* ZrSeTe [P3m1], sheet, 3 layers: DFT (LDA) (remark: doubtful) workfunction 5.17 eV
* SrLaGe4 [P6/mmm], (11-20) surface, 4.4 Å film: revPBE workfunction 3.39 eV
* CoNi₂, (0001)-oriented slab, about 12 Å thick ({111} on the underlying cubic axes), with Pt for the outermost Ni: DFT (LDA) workfunction 5.55 eV
* SnSTe [P3m1, No. 156], 2D slab, 1 layer: r2SCAN+D3(BJ) (remark: doubtful) workfunction 4.97 eV